Simulation summary

Within PET-OMat-S (machine-learned potential), a neutral N vacancy (V_N) (site 1 of 3) in ordered Sc0.6In0.4N (#12) (30-atom cell, from the pure elements) is found to have a formation enthalpy of 2.5 eV.
A neutral P vacancy (V_P) in MgCdPI (#156) (under -1% of biaxial strain in the (0001) plane (on the ordered crystal's own axes), 36-atom cell, from the pure elements) was studied in PET-OMat-S (machine-learned potential), where its formation enthalpy equals 1.3 eV.
A neutral Al vacancy in C15 CaAl2 (Fd-3m) (24-atom cell, Ca-rich) was studied in PET-OMat-S (machine-learned potential), where its formation enthalpy equals 0.7 eV.
Within PBEsol, zinc-blende aluminum phosphide (#216) is found to have a volume per atom of 20 Å³ per atom.
Within HSE06@PBE, indium(I) iodide (InI) (#63) is found to have a calculated lowest direct band-gap energy E_dir of 1.660 eV.
a Li2SnN2(10-11) slab (#164) (10.0 Å film) was studied in HSE06@PBE, where its calculated lowest direct band-gap energy E_dir equals 1.907 eV.
Neutral N in an interstitial position (N_i) in zirconium trichloride (ZrCl3) (#193) (24-atom cell) was studied in PBE+D3(BJ), where its electronic density of states near the Fermi level (within about 0.4 eV) equals 0.126 states/eV per atom.
The (100) surface of InGa2As3 (I-4m2) (4.2 Å film) was studied in PBE, where its CBM depth below vacuum equals 3.9 eV.
Li2TaNbO6 (#146) was studied in PBE0@PBE, where its calculated energy band gap equals 6.1 eV.
Within HSE06, an isolated sheet of BiSbTe3 (#12) (1 layer) is found to have an ionization potential of 5.4 eV.
rhombohedral Bi (R-3m) was studied in PBE (remark: doubtful), where its electronic density of states near the Fermi level (within about 0.2 eV) equals 0.078 states/eV per atom.
Within HSE06@PBE, cubic perovskite yttrium orthoaluminate is found to have a calculated energy band gap of 4.7 eV.
Pd2Pt2Cd8MgZn3 (#42) was studied in PBE, where its volume per atom equals 18 Å³ per atom.
A neutral Ag vacancy (V_Ag) in CoAgAs4 (#14) (24-atom cell) was studied in PBE, where its average outward displacement of the defect's nearest neighbors equals 0.015 angstrom and its largest displacement of a host atom equals 1.237 angstrom.
an ordered GeS0.5Te0.5(010) slab (#8) (6.0 Å film) was studied in HSE03, where its calculated lowest direct band-gap energy E_dir equals 1.321 eV.
w-BN (P63mc) was studied in PBE0@PBE, where its calculated largest gap near EF equals 7.262 eV and its calculated ε(lowest unoccupied) − ε(highest occupied) equals 7.262 eV. When BN (hexagonal, P63/mmc) is measured, the band gap is 6.0 eV (direct).
Mo2AsP (Pmn21) was studied in SevenNet-0 (machine-learned potential), where its E_form equals -0.5 eV/atom.
An In substitutional on Ga (In_Ga) in CuAu-ordered Ga0.5Al0.5As (#115) (1 in 8) was studied in PBE (remark: doubtful: it includes the strain energy of another functional's geometry), where its substitution energy E_sub equals 0.3 eV.
An isolated sheet of WMoSe3Te (#10) (1 layer) was studied in PBE+D3(BJ), where its E_form equals -0.4 eV/atom.
Within PBE, a tetragonal tungsten trioxide(100) slab (#130) (8.0 Å film) is found to have a surface energy per unit area of 0.8 J m⁻².
Within vdW-DF-C09, NaSc3HgSb2As2 (#35) (remark: doubtful: the gap is so narrow that the bands may be inverted) is found to have an average electron effective mass of 0.14 m₀.
Within PBE, a rock-salt titanium nitride(001) slab (8.4 Å film) (remark: doubtful: it includes the strain energy of another functional's geometry) is found to have a surface energy per unit area of 1.3 J m⁻².
Within vdW-DF-cx, a Na substitutional on K (Na_K) in O3-potassium chromium disulfide (1 in 7) is found to have a total magnetization of the cell of 21 μB and a maximum spin magnetic moment on a single atom of 3.105 μB.
A neutral Ta vacancy in HfTaC2 (R-3m) (32-atom cell, from the pure elements) was studied in SCAN (remark: doubtful: it includes the strain energy of another functional's geometry), where its formation enthalpy equals 5.5 eV.
Within LDA, a sheet of SnSiS2Te2 (Pm) (3 layers) is found to have a cleavage energy Ecl of 0.2 J m⁻².
A neutral Au vacancy (V_Au) in aurostibite (gold diantimonide) (24-atom cell) was studied in PBE, where its average outward displacement of the defect's nearest neighbors equals -0.210 angstrom and its largest displacement of a host atom equals 0.255 angstrom.
The (11-20) surface of sodium yttrium chloride (Na3YCl6) (#148) (3.5 Å film) was studied in HSE06@PBE, where its calculated lowest direct band-gap energy E_dir equals 5.764 eV.
ordered W0.5Mo0.5Si2 (#70) was studied in r2SCAN, where its electronic density of states near the Fermi level (within about 0.4 eV) equals 0.098 states/eV per atom.
Within PBEsol, TiNbO4 (#65) is found to have an electronic density of states near the Fermi level (within about 0.2 eV) of 0.572 states/eV per atom.
A neutral Li interstitial in Sn2GeSiO8 (C2) (24-atom cell) was studied in PBEsol (remark: doubtful: it relaxed to a cell whose proportions differ from the given one's by over 8%), where its calculated largest gap near EF equals 1.573 eV and its calculated ε(lowest unoccupied) − ε(highest occupied) equals 0.000 eV.
YAlGaN3 (Cc) was studied in HSE06 (remark: doubtful: it includes the strain energy of another functional's geometry), where its ΔH_mix relative to YAl2N3 (Cmc21) and YGa2N3 (Cmc21) equals 0.756 meV atom⁻¹.
A neutral native O interstitial (O_i) in LiFeTiO4 (#5) (28-atom cell) was studied in PBE0, where its calculated largest gap near EF equals 4.095 eV, its calculated ε(lowest unoccupied) − ε(highest occupied) equals 4.095 eV, its total magnetization of the cell equals 0.000 μB and its maximum spin magnetic moment on a single atom equals 4.129 μB.